Simulation summary

formula	symmetry	case	functional	remark	result	observed
Co3InN	Pm-3m, no. 221	-	PBEsol+SOC	-	total magnetic moment per atom 0.50 μ_B/atom	-
WHfS4	P-6m2	on the lattice of WMoS4	r2SCAN+D3(BJ)	without LO-TO splitting	highest Γ-point phonon frequency 440 cm^-1	-
K3Na6AsP2	Immm	-	DFT (PBEsol)	-	hole effective mass (harmonic mean over directions) 0.268 m0; arithmetic mean of the Voigt and Reuss shear moduli 14.46 GPa; VRH Young's modulus 36.15 GPa; Γ-point frequency of the computational cell's topmost phonon branch 208.6 cm^-1; mixing enthalpy with respect to Fm-3m KNa2P and Fm-3m KNa2As 1.183 meV/atom; Poisson's ratio (Hill) 0.249	-
MgZnHg4Se4Te2	Cm	-	PET-MAD-S 1.6 (machine-learned potential)	-	cell volume per atom 29.8 Å³ per atom	-
CrB-type vanadium monoboride	-	+2.4% isotropic strain within the (100) plane	DFT (r2SCAN)	-	lowest optical phonon frequency at Γ (imaginary shown as negative) 272.2 cm^-1	-
TiSn2SSe5	P3m1, no. 156	-	rVV10	-	bulk modulus K 36 GPa	-
ordered AlSb0.25As0.75	Pm-3m, no. 221	-	PET-OMat-S (machine-learned potential)	-	θD^el 300.9 K	-
YNi2Al3	P6/mmm, no. 191	cell parameters taken from YPd2Al3	DFT (r2SCAN)	-	nearest-neighbor distance averaged over all atoms 2.691 angstrom; average distance from the Ni site to its 6 nearest neighbors 2.610 angstrom	-
hexagonal indium(III) nitride	-	[11-20] axis strained uniaxially by -1.6%	PBE0	-	calculated band-gap energy 1.33 eV	unstrained InN (P63mc): band gap 0.7 eV (approximate)
Ba2LaTaO6	Fm-3m, no. 225	-	DFT (PBEsol)	-	lowest optical phonon frequency at Γ (imaginary shown as negative) -152.2 cm^-1	-
CuAu5As2	I4/mmm, no. 139	-	DFT (r2SCAN)	doubtful: two programs disagree under PBEsol	hole effective mass (harmonic mean over directions) 0.131 m0	-
InAlB2N4	Pm	on the lattice of GaAlB2N4	hybrid DFT (HSE06)	-	calculated lowest direct band-gap energy E_dir 4.083 eV	-